Within optB88-vdW//r²SCAN+rVV10, an inhibitor layer of isopropanol (bound by iPrOH + OH* → C3H7O* + H2O) on amorphous HfO2 with 6.7 OH per nm² (1.19 nm² cell) (remark: r2SCAN+rVV10 missed its lab check on layers' densities and losses; one patch of a glass that a learned potential made) is found to have a reaction energy per added molecule (from 0 to 0.8 per nm²) of -0.26 eV, a reaction energy per added molecule (from 0.8 to 1.7 per nm²) of -0.31 eV, a reaction energy per added molecule (from 1.7 to 2.5 per nm²) of -0.32 eV, a reaction energy per added molecule (from 2.5 to 3.3 per nm²) of -0.01 eV and a reaction energy per added molecule (from 3.3 to 4.2 per nm²) of -0.20 eV.
Within r²SCAN, an O atom (bonded to 2 In, 1 Ga and 1 Zn; 3.15 Å from the defect) at an O vacancy holding two H (charge +2; as one H on metal and a hydroxyl; the missing O was bonded to 3 In and 1 Ga; nearest metals In at 2.1 Å, In at 2.2 Å, Ga at 2.3 Å, In at 2.4 Å and Ga at 3.4 Å) in a-InGaZnO4 (remark: not checked against measurements; a learned potential made the glass; without the cell's charged background, about 0.2 eV higher per unit of positive charge; with the core hole its sign may differ) is found to have an initial-state O 1s binding-energy shift (relative to its element's mean in the defect-free film) of 0.86 eV and an initial-state O 1s binding-energy shift (relative to the same atom without the defect) of 0.18 eV.
Within RPBE//rev-vdW-DF2, the reaction cyclo[CH2CHCHCHCHCH]* → C6H6* + H* on Si-terminated tetragonal WSi2(112) (remark: not checked against measurements) is found to have a reaction energy (each species adsorbed separately) of -0.29 eV.
Mo(CO)6 on a Si(100)-(2×1) slab whose dimer atoms each carry one H (coverage 0.85 per nm², intact) was studied in ωB97M-V//r²SCAN+rVV10 (remark: not checked against measurements), where its adsorption energy (negative if bound) equals -0.51 eV.
Within r²SCAN+rVV10 on rescaled rev-vdW-DF2 geometries, Br substituting for one Mo atom at a depth of 0.7 Å in Mo(111) (Br relaxes off the site) (remark: the same calculation in rev-vdW-DF2 missed its lab check on pure metals) is found to have a substitution energy (Br taken from gaseous HBr minus ½ H2, Mo returned to solid Mo) of -1.24 eV and a segregation energy (from the like site 5.2 Å deep, negative if this site is favored) of -5.53 eV.
CaRhIn4 (space group Pmma) (r2SCAN structure, axes b < c < a) was studied in PBEsol + Boltzmann transport with a constant mean free path (remark: not checked against measurements), where its transverse orbital magnetoresistance Δρ/ρ (averaged over three axes, with field times mean free path at 100 T nm) equals 1.5 %, its transverse orbital magnetoresistance Δρ/ρ (averaged over three axes, with field times mean free path at 1000 T nm) equals 42 %, its longitudinal orbital magnetoresistance Δρ/ρ (averaged over three axes, with field times mean free path at 100 T nm) equals 0.60 % and its longitudinal orbital magnetoresistance Δρ/ρ (averaged over three axes, with field times mean free path at 1000 T nm) equals 10 %.
gaseous B(vinyl)Cl2⁻ (doublet, anion of: dichloro(vinyl)borane) was studied in ωB97X-D3(BJ), where its B-C distance (center to ligand) equals 1.475 Å, its shortest B-Cl distance (center to ligand) equals 1.824 Å, its longest B-Cl distance (center to ligand) equals 1.831 Å, its C-B-Cl angle equals 123 degrees and its Cl-B-Cl angle equals 114 degrees.
interstitial B at the Σ5 (210)[001] symmetric tilt grain boundary in CsCl-type RuAl (most stable site, one solute atom per 1.19 nm²) was studied in r²SCAN, where its shortest B-Ru distance from the solute equals 2.03 Å, its shortest B-Al distance from the solute equals 2.28 Å, its Bader charge of the B solute equals -0.48 e and its Voronoi volume of the B solute equals 9.8 Å³.